Calculated properties

transition-state theory on r²SCAN+rVV10 predicts that the reaction [C4H9S]* + TiCl4 → Cl* + [C4H9S]TiCl3 at a full inhibitor layer of butanethiol (bound by BuSH + OH* → C4H9S* + H2O; 2.7 per nm²), less one molecule per cell, on amorphous TiO₂ with 4.1 OH per 100 Å² of surface (surface cell area 1.46 nm², p = 10 Pa) (remark: not checked against measurements; in the adsorbed product the ligand only bridges to the surface; no saddle was found; one patch of a glass that a learned potential made; the products lie above the transition state; with estimated vibrations) has a log10 of the site-normalized net reaction rate in s⁻¹ at 150 °C, with competing channels neglected of -1.8, a log10 of the site-normalized net reaction rate in s⁻¹ at 250 °C, with competing channels neglected of 2.3 and a log10 of the site-normalized net reaction rate in s⁻¹ at 350 °C, with competing channels neglected of 4.0.
scalar-relativistic r²SCAN predicts that the zinc–lutetium neutral-atom pair in isolation (lowest electronic state found, relative to the separated-atom limit) (remark: not checked against measurements) has a V(r = 2.4 Å) of 0.187 eV, a V(r = 2.6 Å) of -0.242 eV and a V(r = 2.8 Å) of -0.404 eV.
r2SCAN gives a near-interface N dangling bond with two N-Si back bonds in a nitrided-SiO₂/Si(110) stack (0.3 Å into the amorphous SiO2 from interface 2, total charge 0, reaction: N-H → bare N + H in a nearby bond) (remark: one path at one site in one model; only H's modes are counted; not checked against measurements) a ΔE_ZPE‡ (forward, H) of -0.172 eV, a ZPE correction to the forward barrier (D) of -0.121 eV, a ZPE(transition state) − ZPE(final state) for hydrogen of -0.078 eV, a zero-point shift of the backward barrier, ²H of -0.055 eV, a reaction ZPE change, products minus reactants, with ¹H of -0.093 eV and a zero-point energy correction to the reaction energy, with deuterium of -0.066 eV.
r²SCAN+rVV10 predicts that one Ru atom on suspended single-layer 1H-MoS₂ with two adjacent S2 double vacancies, each an empty column (adsorption configuration, supercell of 77 atoms excluding the adatom) has an energy of the highest occupied state referenced to the atom-side vacuum level of -5.45 eV and an ε_LUMO relative to E_vac on the atom's side of -5.00 eV.
CCSD(T)//ωB97X-D3(BJ) gives gaseous Co(NMe2) (name: (dimethylamido)cobalt) (remark: not checked against measurements; a ground state's spin is unsure; not a one-electron transition, so may not be a spectrum's first strong band) a vertical ionization energy of 6.80 eV.
r²SCAN+rVV10 predicts that the reaction Hf-O + CH3OH → Hf-OCH3 + H-O of one molecule with one Hf-O bond in HfO₂ glass (at one 2.25 Å bond picked for a low product, with the attacked Hf bonded to 6 O, and the leaving O to 3 Hf at angles of 106° and 140° to the bond, before the molecule comes) (remark: a learned potential made the glass) has an atoms-in-molecules (AIM) charge on the Hf undergoing attack of 2.63 e and a leaving O Bader charge of -1.28 e.
B3LYP-D4/C-PCM gives the aqueous cleavage of the Si-O bond of Si(OH)3-OAl(OH)2(H2O) (a cluster model of a silicate of Al) by OH⁻ (3 further explicit waters, etchant at 1 mol/L, associative path) (remark: this method missed its lab check; the metal has fewer neighbors than in many solids, so may react far more easily than its film; the metal may hold too few waters; forms with a further bridge, which can be much lower, were left out) a ΔG at 25 °C from the lower to the upper of the two points defining the ωB97M-V barrier of 125.6 kJ/mol.
r²SCAN on r²SCAN+rVV10 geometries predicts that a surface Al atom (bonded to 6 Ru and 3 Al, and to Zn of the adsorbate; 0.1 Å below the adsorbate-free surface's top heavy atom; one of 2 alike) beside intact adsorbed ZnEt2 on bare RuAl(110) (coverage 1.00 per nm²) (remark: at best metastable, as a reacted form is lower) has a Bader atomic charge q(Al) in the electronic ground state of 1.77 e and a final-state Bader charge of Al, including the core-hole charge of 0.30 e.
rev-vdW-DF2 predicts that MgCp2 adsorbed on bare NiSi(010), in the setting Pnma, whose b is the shortest axis (coverage 0.89 per nm², reacted: split into MgC5H5 (on Ni) and C5H5 (on Ni and Si), 5 Mg-C bonds opened) (remark: not checked against measurements; the thin slab distorts; the surface is metastable, as it has a lower form; other products may be lower) has an energy of reactive adsorption from the gas phase, negative for exothermic adsorption of -2.09 eV.
B2GP-PLYP-D3(BJ)//ωB97X-D3(BJ) gives gaseous OsI4⁺ (doublet, cation of: osmium tetraiodide) (remark: the ion may have a lower form) a quartet-state electronic energy with respect to the doublet state of 0.37 eV.
r2SCAN gives polar orthorhombic (Pca21) Hf₀.₅Zr₀.₅O₂ with Ca on 6.25% of the cation sites and compensating vacancies on 3.12% of the O sites ((111)-oriented film, ε = +2% (biaxial), one Hf₁₅Zr₁₅Ca₂O₆₂ special quasirandom structure, monodomain, x1 along the long cell axis, x3 along P referenced to fluorite) (remark: not checked against measurements) a second-order elastic constant C44 of 71 GPa, a second-order elastic constant C55 of 49 GPa and a second-order elastic constant C66 of 81 GPa.
optB88-vdW//r²SCAN+rVV10 gives the reaction [C4H9O3P]H* + Hf(NEtMe)4 → [C4H9O3P]Hf(NEtMe)3* + HNEtMe (Hf(NEtMe)4 = tetrakis(ethylmethylamido)hafnium) at a full inhibitor layer of butylphosphonic acid (bound by BuPO3H2 → PC4H10O3* + ½ H2; 5.4 per nm²), less one molecule per cell, on clean Cu(111) (surface cell area 1.48 nm²) (remark: not checked against measurements; an unconfirmed saddle; the reference layer relaxed to a lower form) a saddle-point energy relative to the isolated reactants of 0.68 eV and an E_TS − E_IS, with the adsorbed state as initial state (IS) of 1.54 eV.
r2SCAN gives a Zn atom (bonded to 4 O; 3.32 Å from the defect) at an O vacancy holding one H (charge -1; as H on metal; the missing O was bonded to 1 In, 1 Ga and 2 Zn; nearest metals Zn at 1.9 Å, Ga at 1.9 Å, In at 2.3 Å, Zn at 2.4 Å and Ga at 3.5 Å) in amorphous InGaZnO₄ with a low mass density of 5.53 g cm⁻³ (remark: such values missed their lab check; a learned potential made the glass; it may ionize in a larger cell; metals trap two of the electrons, and in HSE06 such forms are almost never as stable as charge +1; the sign means little, as η is near 1) a ⁶⁷Zn NQCC (C_Q) of 29.2 MHz and an asymmetry parameter η of the electric field gradient tensor of 0.91.
B2GP-PLYP-D3(BJ)//ωB97X-D3(BJ) predicts that gaseous TiCp2Cl (name: chlorobis(cyclopentadienyl)titanium) (remark: not checked against measurements) has a vertical ionization energy of 6.40 eV, an adiabatic ionization energy of 6.41 eV, a vertical electron affinity of 0.32 eV, an electron affinity E(optimized neutral) − E(optimized anion) of 0.60 eV and a first VDE of the corresponding monoanion of 0.76 eV.
scalar-relativistic PBE0 gives the sulfur–rhodium neutral-atom pair in isolation (lowest electronic state found, classical scattering, repulsive part of the potential, vs. center-of-mass energy) (remark: not checked against measurements) a momentum transfer cross-section σ_mt at a collision energy of 100 eV of 3.61 Å², a momentum transfer cross-section σ_mt at a collision energy of 300 eV of 2.31 Å², a momentum transfer cross-section σ_mt at a collision energy of 1000 eV of 1.21 Å² and a momentum transfer cross-section σ_mt at a collision energy of 3000 eV of 0.588 Å².
PBE0-D3(BJ) predicts that the gas-phase reaction RhCp(chd) → RhCp + chd (chd: 1,3-cyclohexadiene) has a min. d(Rh-C) to the dissociating ligand, reactant structure of 2.087 Å, a d_max(Rh-C) to the leaving ligand in the reactant of 2.123 Å, a Wiberg-Mayer bond order to the leaving group (total) of 1.85, a Σq_Bader over the atoms of the leaving ligand, reactant state of -0.21 e and an electronic dissociation energy to frozen fragments of 515 kJ/mol.
PBEsol predicts that layered hexagonal (held flat) GaN with B on 20.8% of the cation sites (stress-free, one quasi-random Ga38B10N48 cell) (remark: not checked against measurements) has an E − E_wz of 403.5 meV per formula unit.
HSE06 predicts that a Si dangling bond (backed by three Si) with added H near the interface of HfO2/SiO2 on Si(001) (model 2) (0.8 Å below the upper SiO₂/Si(001) interface (interface 1), in the Si) (remark: one site in one model; a lower structure may be missing; this method missed its lab check) has a binding energy E_b (> 0 if bound) with respect to the H interstitial 6.5 Å deep in Si, for E_F at the Si VBM of 2.00 eV, an energy gained on trapping H from an interstitial site 6.5 Å deep in the Si with E_F at Si midgap of 2.62 eV and a binding energy E_b vs. H_i located 6.5 Å into the Si (E_F at the Si CBM, positive = bound) of 2.10 eV.
r2SCAN predicts that the point defect P_{O} in cubic MgO (Fm-3m) (spin-polarized, total moment 0 μB at charge state +5 and 1 μB at charge state +4) (remark: it has rearranged away from the named sites; one charge is never the lowest (negative U); an unsure charge correction; one vibration describes it poorly; such values missed their lab check) has a S_HR in charge state +5, from the geometry of charge state +4 of 45, an effective phonon energy ħΩ in charge state +5, along the +5/+4 configuration coordinate of 60 meV, a S_HR in charge state +4, from the geometry of charge state +5 of 66 and an effective phonon energy ħΩ in charge state +4, along the +5/+4 configuration coordinate of 28 meV.
LAK on r²SCAN geometries gives an In atom (bonded to 6 O; 3.98 Å from the defect) at interstitial H (charge -1; as a hydroxyl; nearest metals In at 2.5 Å, In at 2.5 Å, In at 2.6 Å, In at 2.8 Å and In at 2.8 Å) in In₂O₃ in the amorphous phase (remark: such values missed their lab check, which had only other elements; a learned potential made the glass; it may ionize in a larger cell; metals trap two of the electrons, and in HSE06 such forms are almost never as stable as charge +1; includes a lasting rearrangement of the glass) a ¹¹⁵In NQCC (C_Q) of -217 MHz.
RPBE//rev-vdW-DF2 gives adsorbed CH₃N(CH)CH₂ on Ni(111) (remark: the same calculation in rev-vdW-DF2 missed its lab check) a formation energy relative to CH₄(g), NH₃(g) and H₂(g) of 4.68 eV.
RPBE//r²SCAN+rVV10 predicts that the reaction N-AlMe(OiPr)* + N → N-AlMe(OCMe2)* + NH (hydrogen abstraction by a radical; following N-H* + AlMe2(OiPr) → N-AlMe(OiPr)* + CH4; the grafted Al is bonded to one N and one NH2 of the surface) on AlN(10-10), with one NH2 on each top Al and one H on each top N (0.93 nm² cell) (remark: not checked against measurements) has an E(TS) − E(adsorbed reactants) of 0.29 eV, a ΔE_TS (vs. separated reactants) of 0.31 eV, a reverse barrier height measured from the adsorbed product state of 0.21 eV and an overall ΔE‡ including the desorption step (greatest rise from any state to any that follows it) of 0.31 eV.
PBE0-D3(BJ)/SMD//B3LYP-D4 gives the aqueous cleavage of the Si-Si bond of SiH2(OH)-SiH2PH2 (a cluster model of phosphorus-doped silicon) by F⁻ (with 3 extra explicit water molecules and 1 M etchant, via an associative route) (remark: this method missed its lab check) a G(reactant complex) − G(separated reactants) at 25 °C of 16.5 kJ/mol, a ΔG_TS1 relative to the sum of the isolated reactants (Si–F bond making, T = 25 °C) of 55.9 kJ/mol, a G(first intermediate, adduct) − G(separated reactants) at 25 °C of 36.6 kJ/mol, a G_rel of the second TS (Si–Si bond rupture, 25 °C, zero at the isolated reactants) of 53.4 kJ/mol, a free energy of intermediate 2, with the bond cleaved and a new group on the centre, relative to the isolated reactants at 25 °C of 45.6 kJ/mol and a free energy of the third activated complex (H transfer) relative to the sum of the individual reactant free energies at 25 °C of 44.8 kJ/mol.
r²SCAN on r²SCAN+rVV10 geometries predicts that a Ga atom (in C2H6GaO; bonded to O and C, and to 2 O of the surface) of the adsorbed product of the step O-GaEt2* + H2O → O-GaEt(OH)* + C2H6 (earlier: GaEt3 binds at O-H and loses Et as C2H6) on OH-terminated α-cristobalite SiO₂(101) bearing 4.9 single Si–OH groups per square nanometer (surface concentration Γ = 0.61 nm⁻²) (remark: the product may have lower forms) has a Bader atomic charge q(Ga) in the electronic ground state of 1.67 e, a final-state Bader charge of Ga, including the core-hole charge of 2.02 e and an increase in the adsorbate's Bader electron population with the core hole (an overestimate of the charge transfer) of 0.24.
PBEsol predicts that a 5-atom Mo cluster on the bare, p(2×2)-reconstructed Si(100) surface with buckled dimers (lowest total energy among the structures sampled, no cluster-surface reaction) (remark: the same calculation in r2SCAN+rVV10 missed its lab check; an atom lies within the surface; rests on an intact structure that is metastable against reacting with the surface) has a binding energy per atom relative to isolated adatoms (positive = bound) of 0.33 eV, an E_f/atom, referenced to the bulk metal of 1.18 eV, an E_b = (E_slab + n E_atom − E_cluster/slab)/n of 5.94 eV and a ΔE of fission into supported clusters of size 3 and 2 of 1.46 eV.
PBEsol on r²SCAN geometries gives Al migration by the vacancy mechanism in Os (P63/mmc) (on Os's site, paired with a vacancy of Os) (remark: the same calculation in r2SCAN missed its lab check on differences between solutes) an activation energy of diffusion with equilibrium vacancies of 6.18 eV and a diffusion activation energy at constant vacancy concentration of 2.70 eV.
HSE06 gives a Si vacancy near the interface of HfO2/SiO2 on Si0.75Ge0.25(001) strained to Si (1.7 Å into the Si0.75Ge0.25 from interface 1, the upper (001) face of Si0.75Ge0.25 against SiO2, at a site bonded to 1 Ge + 3 Si, Fermi level at the VBM of Si0.75Ge0.25, against Si) (remark: one site in one model; includes a wider rearrangement of the stack; not checked against measurements) a defect formation energy E_f for q = -1 of 3.68 eV.
r²SCAN + Boltzmann transport with a constant mean free path predicts that orthorhombic Cu₄Ge₄Lu₃ (Immm) (crystal structure from r²SCAN, cell edges a, b, c in order of increasing length) (remark: not checked against measurements) has a three-axis average of the transverse orbital MR at a field-mean free path product of 100 T nm of 1.5 %, a three-axis average of the transverse orbital MR at a field-mean free path product of 1000 T nm of 37 %, a longitudinal orbital magnetoresistance Δρ/ρ at Bℓ = 100 T nm, averaged over three axes of 0.50 % and a longitudinal orbital magnetoresistance Δρ/ρ at Bℓ = 1000 T nm, averaged over three axes of 8.5 %.
HSE06 ΔSCF on r²SCAN+rVV10 geometries gives a surface N atom (bonded to 2 H and Si, and to Ti of the adsorbate; level with the adsorbate-free surface's top heavy atom) beside intact adsorbed TiF4 on NH₂- and NH-covered beta-phase Si₃N₄(0001) (6.0 and 6.0 per nm², respectively) (surface concentration Γ = 0.67 nm⁻²) (remark: its lab check passed, but had no case like this) a N 1s binding energy (referenced to the vacuum level of the adsorbate-free surface, calibrated to one measured line) of 403.32 eV and a N 1s core-level shift with respect to the substrate line of 2.88 eV.
r²SCAN on r²SCAN+rVV10 geometries gives one He atom in hydrogenated a-SiCN containing 21 atom % H (Si₄₆N₃₂C₂₆H₂₈ supercell) (at the limiting constriction of one cell, ringed by 8 Si, 4 C and 4 N atoms, centre 1.65 Å from the nearest atom of the unperturbed matrix, nearest contact He–H at 1.86 Å) (remark: not checked against measurements; the glass is a bond-switching model) a permeation energy barrier ΔE_perm (top of the easiest pathway through the glass, with the free gas as zero) of 0.52 eV and a migration energy E_m (deepest site to the peak of the lowest-barrier path across the glass) of 0.52 eV.
B2GP-PLYP-D3(BJ)//ωB97X-D3(BJ) predicts that the gas-phase dissociation AlH3(NEtMe2) → AlH2(NEtMe2) + H (remark: not checked against measurements) has a bond strength (BDE, 0 K) of 3.69 eV.
HISS predicts that an O vacancy with added N near the interface of amorphous SiO2 on amorphous InGaZnO4 (0.7 Å into the amorphous InGaZnO4 from interface 2) (remark: one site in one model; shallow levels aren't counted; includes a wider rearrangement of the stack; its depth differs with its charge) has a stable charge state at the VBM of amorphous InGaZnO₄ of 3 e and a stable charge state with the Fermi level at the conduction band minimum of a-InGaZnO₄ of -1 e.